Calculations on ordered Sc₀.₅Al₀.₅N (Pmmn) with r2SCAN meta-GGA yield a volume of 10 Å³ per atom.
With SevenNet-l3i5 (machine-learned potential), we obtain for La₂PTe (R-3m) a volume of 31 Å³ per atom.
Calculations on gamma-titanium monoaluminide with DFT (PBEsol) yield a volume of 16 Å³ per atom.
Calculations on ruthenium monoboride (P6₃/mmc) with r2SCAN meta-GGA yield a volume of 10 Å³ per atom.